zincite (zinc oxide), Se replacing O (SeO), charge +2, atom: Zn with 4 O at 1.91 to 2.18 Å, 1 Se at 2.61 Å and 2 Zn at 2.72 Å, 2.6 Å from the defect; HSE06 ΔSCF on r²SCAN geometries (remark: such values missed their lab check, which had only other elements); Zn 2p core-level binding energy shift from the defect-free crystal 1.44 eV
rutile-phase TiO$_{2}$ doped substitutionally with 1 Al in place of Ti and interstitially with 1 H per 8 formula units, coherent (101) epitaxy on IrO$_{2}$, most stable of the configurations tested, P1, ideal rutile setting, single-domain state at 0 K, strain held fixed; r²SCAN+rVV10 with PBEsol's Born charges and ε∞ (remark: this method missed its lab check; for one orientation of the dopants; the cell is polar, so this may be a frozen ferroelectric's response; undoped rutile TiO2 comes out much too soft); isotropic average of the static dielectric tensor 111; out-of-plane static dielectric constant 119; total (electronic + ionic) dielectric constant along a 126; static ε$_{r}$ along b 86.2; ε$_{c}$(0) 122
4H-silicon carbide, B–vacancy complex (BC–VC), 4H polytype, charge 0, spin 1/2, on the quasi-cubic site of C and the quasi-cubic site of C, about C1 symmetry, nucleus: C with 4 Si at 1.86 to 1.90 Å, 1.86 Å from the atom with the most spin; DD-PBE0 on HSE06 geometries; ¹³C Fermi contact term a 19.4 MHz; dipolar ¹³C hyperfine coupling constant T (A∥ = a$_{iso}$ + 2T) 2.93 MHz; N↑ − N↓ in the atom's Voronoi cell 0.031 electrons
elementary step CH$_{3}$N* + * → CH$_{2}$N* + H* on Ni(111); RPBE//rev-vdW-DF2; activation energy from the adsorbed reactant 1.04 eV
anti-aligned van der Waals bilayer of HfS$_{2}$ with an AbC bottom layer and a CbA top layer, at 8 GPa vertical pressure, sites listed from the bottom up, capitals for anions; r²SCAN+rVV10 (remark: not checked against measurements); relative enthalpy H$_{rel}$ (reference: AbC AcB stacking) 311.48 meV per unit cell; vdW gap d$_{vdW}$ (atomic plane to atomic plane) 2.977 Å
amorphous HfO$_{2}$ with 6.7 OH groups/nm², I atom (bonded to Hf of the surface; accepting an H bond from O) of reacted HI (split into I (on Hf) and H (on O)), 0.84 nm⁻² coverage; r²SCAN+rVV10 (remark: one small patch, and a learned potential made the glass; other products may be lower); I–Hf bond length to the surface 3.10 Å; accepted H-bond length (H···acceptor, O donor) 2.88 Å; height h above the top non-H atom of the adsorbate-free slab -0.9 Å
elementary step RuO$_{3}$(OH)* + * → RuO$_{4}$* + H* on Ru(10$\bar{1}$5); RPBE//rev-vdW-DF2; activation energy from the adsorbed reactant 1.08 eV
clean RuAl(110), N atom (bonded to 2 H and C, and to Ru of the surface) of intact adsorbed MeNH2, 1.00 nm⁻² coverage; RPBE ΔSCF on r²SCAN+rVV10 geometries (remark: its lab check passed, but had no case like this); N 1s core-level binding energy (CLBE, Fermi-level reference, aligned to one measured peak) 400.09 eV
gas-phase ion-pair formation e⁻ + SnMe2(tBu) → SnMe(tBu)⁺ + CH3⁻ + e⁻; B2GP-PLYP-D3(BJ)//ωB97X-D3(BJ) (remark: not checked against measurements); 0 K thermochemical threshold energy 8.83 eV
Si on Zr's site in a stack of orthorhombic Hf0.5Zr0.5O2 between TiN(111) electrodes, 2.1 Å from the electrode's outer plane at interface 1, at a site bonded to 6 O, 6.3×10¹³ per cm²; PBEsol (remark: one site in one model; the defect moves or rebonds away from this site; includes another atom's leaving its site; includes a wider rearrangement of the stack; not checked against measurements); ΔE$_{f}$ at E$_{F}$ = E$_{F}$(electrode), w.r.t. Si and hcp-Zr 0.76 eV
Hf$_{0.5}$Zr$_{0.5}$O$_{2}$ (Pbcn, SG 60) with tin at 37.5% of cation sites, relaxed lattice parameters and positions (zero stress), one Sn$_{12}$Hf$_{10}$Zr$_{10}$O$_{64}$ SQS, no configurational averaging; r²SCAN (remark: not checked against measurements); pseudocubic lattice parameter, shortest axis 4.891 Å; intermediate pseudo-cubic cell parameter 5.220 Å; largest of the three pseudocubic cell lengths 5.725 Å
Re–Re pair (neutral atoms, isolated), lowest electronic state identified; scalar-relativistic r²SCAN; HOMO level at 0.45 Å separation -3.22 eV; HOMO level at 0.5 Å separation -4.21 eV; HOMO level at 0.6 Å separation -3.44 eV; HOMO level at 0.7 Å separation -4.07 eV; HOMO level at 0.8 Å separation -4.31 eV; HOMO level at 0.9 Å separation -4.69 eV
CH$_{3}$CH$_{2}$NHCH$_{3}$ adsorbed on the Ni/Si-terminated NiSi(111) surface; optB88-vdW//rev-vdW-DF2 (remark: the same calculation in rev-vdW-DF2 missed its lab check on binding energies); Gibbs adsorption energy within the harmonic approximation at 200 °C and 10 Pa -0.25 eV; Gibbs adsorption energy within the harmonic approximation at 300 °C and 10 Pa 0.01 eV; Gibbs adsorption energy within the harmonic approximation at 400 °C and 10 Pa 0.27 eV
Rh adatom on pristine freestanding monolayer h-BN; RPBE on r²SCAN+rVV10 geometries (remark: not checked against measurements); E$_{b}$ for penetration through the sheet, from the landing site 5.19 eV
amorphous InGaZnO_x (In/Ga/Zn molar ratio 1/1/2), O atom (bonded to 1 In and 3 Zn; 3.35 Å from the defect) at an O vacancy holding two H (charge 0; as two H on metals; the missing O was bonded to 1 In, 1 Ga and 2 Zn; nearest metals In at 1.9 Å, Zn at 2.4 Å, Zn at 2.4 Å, Ga at 2.7 Å and Zn at 3.4 Å); r²SCAN (remark: not checked against measurements; a learned potential made the glass; includes a lasting rearrangement of the glass; with the core hole its sign may differ); O 1s binding energy shift in the initial-state approximation, relative to the O mean in the pristine film 0.21 eV; defect-induced initial-state shift in the O 1s binding energy of the same atom 0.06 eV
α-cristobalite SiO2(101) with 4.9 single silanols per nm², band of the symmetric Hf-C stretch of CH bonded to two C and Hf (mixed with the skeletal bend at N bonded to two C and Hf; skeletal bend at HfH bonded to five C, N and O; 2 modes per cell) at the reacting site after the step O-Hf(C5H5)(NMe2)2* → O-HfH(C5H5)(NMe2)* + MeN=CH2 (earlier: HfCp(NMe2)3 binds at O-H and loses NMe2 as HNMe2), 1.6 nm² cell; rev-vdW-DF2 (remark: such values missed their lab check in r2SCAN+rVV10; the product may have lower forms; less sure, as it couples to atoms that were held); intensity-weighted mean harmonic frequency 302 cm⁻¹